Calculated properties

| Compound | Symmetry | Case | Functional | Remark | E_form [eV] |
|---|---|---|---|---|---|
| Ga1 Hf4 N2 Zn1 | No. 187 | neutral vacancy on the Ga sublattice, 32-atom supercell, referenced to the pure elements | PBEsol | - | 3.19 |
| Ca2 Ge4 Nb1 Pt3 | No. 115 | neutral antisite Pt on the Ge sublattice (site 2 of 3), 30-atom supercell, referenced to the pure elements | r²SCAN | - | 0.48 |
| Al6 Ge4 Pt1 Y2 | No. 166 | neutral antisite Ge on the Al sublattice (next to 3 Ge and 1 Pt), 52-atom supercell, referenced to the pure elements | PBEsol | - | 1.05 |
| In5 Ir1 | No. 140 | neutral B interstitial defect, 24-atom host supercell, Ir-rich regime | SCAN | doubtful: it includes the strain energy of another functional's geometry | 1.85 |
| Ga7 P6 Sb1 | No. 160 | neutral vacancy on the P sublattice (site 6 of 6), 42-atom supercell, referenced to the pure elements | r²SCAN | - | 3.62 |
| InGaAl2N4 | P3m1 | neutral N vacancy (site 5 of 8), 48-atom cell, from the pure elements | PBEsol | - | 4.98 |
| Ce1 Mg1 | No. 221 | neutral antisite Mg on the Ce sublattice, 32-atom host supercell, Ce-rich regime | PET-OMat-S (machine-learned potential) | - | -0.05 |
| Mg1 S2 Se1 Zn2 | No. 156 | neutral vacancy on the Mg sublattice (next to 4 S), 48-atom supercell, referenced to the pure elements | PET-OMat-S (machine-learned potential) | - | 4.87 |
| Nb13 Rh3 | No. 38 | neutral vacancy on the Nb sublattice (site 5 of 7), 32-atom host supercell, Nb-rich regime | MACE-MPA-0 (machine-learned potential) | - | 3.05 |
| Co3 Ga3 Ge1 | No. 166 | neutral vacancy on the Ge sublattice, 28-atom supercell, referenced to the pure elements | HSE06 | doubtful: it includes the strain energy of another functional's geometry | 1.95 |
| Ba2 O6 Ru1 Ti1 | No. 139 | neutral O self-interstitial, 30-atom supercell, referenced to the pure elements | PBEsol | - | 2.20 |
| Au1 Ca2 Ga4 Pd3 | No. 115 | neutral antisite Au on the Ca sublattice, 30-atom supercell, referenced to the pure elements | HSE06 | doubtful: it includes the strain energy of another functional's geometry | 2.34 |
| Mn1 Te6 Ti2 | No. 164 | neutral antisite Ti on the Mn sublattice, 36-atom supercell, referenced to the pure elements | SevenNet-0 (machine-learned potential) | doubtful: it includes the strain energy of another functional's geometry | -2.11 |
| Al1 Hf5 Sn2 | No. 15 | neutral vacancy on the Sn sublattice, 32-atom supercell, referenced to the pure elements | WC | doubtful: it includes the strain energy of another functional's geometry | 3.70 |
| C1 N3 Nb4 Ta4 | No. 156 | neutral O interstitial defect, 48-atom supercell, referenced to the pure elements | r²SCAN | - | -2.76 |
| half-Heusler TiPdGe | - | neutral vacancy on the Pd sublattice, 48-atom supercell, referenced to the pure elements | r²SCAN | - | 2.22 |
| S8 Sn3 Ta1 | No. 10 | neutral Cu interstitial defect, 24-atom supercell, referenced to the pure elements | HSE06+D3(BJ) | doubtful: it includes the strain energy of another functional's geometry | -0.30 |
| Ca2VN3 | Cmc21 | neutral V interstitial, 36-atom cell, from the pure elements | r²SCAN | - | 3.22 |
| Ge3 P1 S4 Y8 | No. 166 | neutral Ge self-interstitial, 32-atom supercell, referenced to the pure elements | HSE06 | doubtful: it includes the strain energy of another functional's geometry | 2.35 |
| cubic CsCdCl3 | - | neutral H interstitial defect, 35-atom supercell, referenced to the pure elements | r2SCAN+rVV10 | - | 2.14 |
| Ag3 Pd4 Te1 | No. 139 | neutral antisite Ag on the Te sublattice, 32-atom supercell, referenced to the pure elements | r²SCAN | - | 0.28 |
| Hg1 Se4 Si1 Tl2 | No. 121 | neutral vacancy on the Tl sublattice, 32-atom supercell, referenced to the pure elements | SevenNet-l3i5 (machine-learned potential) | - | 0.66 |
| Ca3AsP2 | P-62m | neutral N interstitial, 36-atom cell, from the pure elements | optPBE-vdW | doubtful: it includes the strain energy of another functional's geometry | 0.27 |
| Ca1 Si1 Sr1 | No. 216 | neutral antisite Ca on the Sr sublattice, 24-atom supercell, referenced to the pure elements | r²SCAN | - | -0.09 |
| Cd2 In2 O5 | No. 160 | neutral vacancy on the O sublattice (site 4 of 5), 36-atom supercell, referenced to the pure elements | SevenNet-0+D3(BJ) (machine-learned potential) | - | 2.74 |
| Zr4GaN3 | P63/mmc | neutral Ga vacancy, 48-atom cell, from the pure elements | SevenNet-l3i5 (machine-learned potential) | - | 1.99 |
| Ag2 Ba1 Cu1 F8 | No. 82 | neutral Cu self-interstitial, 24-atom supercell, referenced to the pure elements | HSE06 | doubtful: it includes the strain energy of another functional's geometry | -2.55 |
| Ge2 Hf1 O8 Ti1 | No. 44 | neutral antisite Ti on the Ge sublattice (site 2 of 2), 24-atom supercell, referenced to the pure elements | MACE-MPA-0 (machine-learned potential) | - | -4.43 |
| YGeBi | Cmcm | neutral Y vacancy, 30-atom cell, from the pure elements | HSE06 | doubtful: it includes the strain energy of another functional's geometry | 3.58 |
| CaMg14Zr | P4/mmm | neutral O interstitial, 32-atom cell, from the pure elements | r²SCAN | - | -4.59 |
| PtNi4CuAl6 | P4mm | neutral Pt-on-Al antisite (next to 6 Al, 2 Cu and 6 Ni), 24-atom cell, from the pure elements | PBEsol | - | 0.27 |
| Ir1 Rh9 Ti2 | No. 123 | neutral antisite Rh on the Ir sublattice, 48-atom supercell, referenced to the pure elements | optB88-vdW | doubtful: it includes the strain energy of another functional's geometry | -0.01 |